Simulation summary

According to harmonic transition-state theory on r²SCAN+rVV10//rev-vdW-DF2, the reaction Ru(acac)2(CO)2* → Ru(acac)(CO)2* + acac* on Ru(0001) precovered with 1.9 acac per nm² (1.59 nm² cell, acac: acetylacetonate) (remark: the same calculation in rev-vdW-DF2 missed its lab check on clean surfaces' barriers; a lower path may have been missed; DFT didn't follow the whole path; may be too fast, as any rise to the separated fragments isn't counted) has a log10 of the forward rate coefficient in s⁻¹ at 200 °C of 2.7, a log10 of the forward rate coefficient in s⁻¹ at 300 °C of 4.7 and a log10 of the forward rate coefficient in s⁻¹ at 400 °C of 6.1.

According to harmonic transition-state theory on rev-vdW-DF2, CH3NH* → CH2NH* + H* on Cu(111) (remark: this method missed its lab check on barriers) has a log10 of the forward rate coefficient in s⁻¹ at 200 °C of 3.0, a log10 of the forward rate coefficient in s⁻¹ at 300 °C of 4.8, a log10 of the forward rate coefficient in s⁻¹ at 400 °C of 6.1 and a log10(k_rev/s⁻¹) at 300 °C, per site at unit coverages of 6.7.

According to harmonic transition-state theory on rev-vdW-DF2, dissociation of adsorbed CH2CC into adsorbed CHCC and an adsorbed H atom on Si-terminated PtSi(011) (axes b < a < c) (remark: this method missed its lab check on barriers; the barrier may be too low, as DFT didn't follow the whole path) has a log10 of the forward rate coefficient in s⁻¹ at 200 °C of -3.8, a log10 of the forward rate coefficient in s⁻¹ at 300 °C of -0.9, a log10 of the forward rate coefficient in s⁻¹ at 400 °C of 1.2 and a log10(k_rev/s⁻¹) at 300 °C, per site at unit coverages of 4.5.

At the harmonic transition-state theory on optB88-vdW//rev-vdW-DF2 level, surface decomposition of HCN* to CN* + H* on the Si termination of tetragonal-phase MoSi2(112) (remark: the same calculation in rev-vdW-DF2 missed its lab check on barriers; the surface itself rearranges) shows a log10 of the forward rate coefficient in s⁻¹ at 200 °C of 0.5, a log10 of the forward rate coefficient in s⁻¹ at 300 °C of 2.8 and a log10 of the forward rate coefficient in s⁻¹ at 400 °C of 4.5.

At the harmonic transition-state theory on r²SCAN+rVV10//rev-vdW-DF2 level, the reaction AlH2(acac)* → AlH(acac)* + H* on Al/Ir-terminated IrAl(110) (acac: acetylacetonate) (remark: the same calculation in rev-vdW-DF2 missed its lab check on barriers; a bond is so stretched that an adsorbate may be little more than its pieces) shows a log10 of the forward rate coefficient in s⁻¹ at 200 °C of 11.5, a log10 of the forward rate coefficient in s⁻¹ at 300 °C of 11.8, a log10 of the forward rate coefficient in s⁻¹ at 400 °C of 12.0 and a log10(k_rev/s⁻¹) at 300 °C, per site at unit coverages of 10.1.

According to harmonic transition-state theory on RPBE//rev-vdW-DF2, the dissociation of adsorbed CH3CHCHC into adsorbed CH3CCHC and H on the Co/Si-terminated CoSi(100) surface has a log10 of the forward rate coefficient in s⁻¹ at 200 °C of 5.7, a log10 of the forward rate coefficient in s⁻¹ at 300 °C of 7.0, a log10 of the forward rate coefficient in s⁻¹ at 400 °C of 7.9 and a log10(k_rev/s⁻¹) at 300 °C, per site at unit coverages of 8.1.

According to harmonic transition-state theory on optB88-vdW//rev-vdW-DF2, the reaction Rh(C2H4)(acac)* → Rh(acac)* + C2H4* on Rh(211) (acac: acetylacetonate) (remark: the same calculation in rev-vdW-DF2 missed its lab check on barriers) has a log10 of the forward rate coefficient in s⁻¹ at 200 °C of 8.4, a log10 of the forward rate coefficient in s⁻¹ at 300 °C of 9.0, a log10 of the forward rate coefficient in s⁻¹ at 400 °C of 9.5 and a log10(k_rev/s⁻¹) at 300 °C, per site at unit coverages of 5.7.

According to harmonic transition-state theory on optB88-vdW//rev-vdW-DF2, *SiCl3N(CH3)2 → *N(CH3)2 + *SiCl3 on the Si-terminated (111) facet of NiSi2 (remark: the same calculation in rev-vdW-DF2 missed its lab check on barriers; only an estimate, as no saddle converged; further bonds break past the saddle) has a log10 of the forward rate coefficient in s⁻¹ at 200 °C of 3.6, a log10 of the forward rate coefficient in s⁻¹ at 300 °C of 4.9, a log10 of the forward rate coefficient in s⁻¹ at 400 °C of 5.8, a log10(k_rev/s⁻¹) at 300 °C, per site at unit coverages of -2.0 and a log10 of the reaction probability per incident gas molecule at 300 °C of -6.5.

At the harmonic transition-state theory on r²SCAN+rVV10//rev-vdW-DF2 level, the reaction cyclo[C(CH2CH3)(SiH2)CHCHCHCH]* → cyclo[C(CH2CH3)(SiH)CHCHCHCH]* + H* on Si-terminated IrSi(011) (axes b < a < c) (remark: the same calculation in rev-vdW-DF2 missed its lab check on barriers; the saddle has no imaginary mode on a rigid slab) shows a log10 of the forward rate coefficient in s⁻¹ at 200 °C of 10.1, a log10 of the forward rate coefficient in s⁻¹ at 300 °C of 10.6, a log10 of the forward rate coefficient in s⁻¹ at 400 °C of 10.9 and a log10(k_rev/s⁻¹) at 300 °C, per site at unit coverages of 9.0.

According to harmonic transition-state theory on RPBE//rev-vdW-DF2, the surface reaction SiCl3N(CH3)2* → SiCl2N(CH3)2* + Cl* on the Ni-terminated δ-Ni2Si(100) surface (axes b < a < c) has a log10 of the forward rate coefficient in s⁻¹ at 200 °C of 7.9, a log10 of the forward rate coefficient in s⁻¹ at 300 °C of 8.6, a log10 of the forward rate coefficient in s⁻¹ at 400 °C of 9.2, a log10(k_rev/s⁻¹) at 300 °C, per site at unit coverages of -0.3 and a log10 of the reaction probability per incident gas molecule at 300 °C of -11.1.

At the harmonic transition-state theory on r²SCAN+rVV10//rev-vdW-DF2 level, the reaction Ta((CH3)3CN)(N(CH3)2)2* → Ta(N(CH3)2)2* + (CH3)3CN* on Si-terminated TaSi2(10-12) (remark: the same calculation in rev-vdW-DF2 missed its lab check on barriers) shows a log10 of the forward rate coefficient in s⁻¹ at 200 °C of -3.6, a log10 of the forward rate coefficient in s⁻¹ at 300 °C of -0.7, a log10 of the forward rate coefficient in s⁻¹ at 400 °C of 1.3 and a log10(k_rev/s⁻¹) at 300 °C, per site at unit coverages of -3.4.

At the harmonic transition-state theory on optB88-vdW//rev-vdW-DF2 level, the dissociation step CNH(ad) → NH(ad) + C(ad) on β-Mo2N(001) with mixed Mo/N termination (remark: the same calculation in rev-vdW-DF2 missed its lab check on barriers; the program warned about an electronic state; the saddle has no imaginary mode on a rigid slab) shows a log10 of the forward rate coefficient in s⁻¹ at 200 °C of -1.1, a log10 of the forward rate coefficient in s⁻¹ at 300 °C of 1.4 and a log10 of the forward rate coefficient in s⁻¹ at 400 °C of 3.1.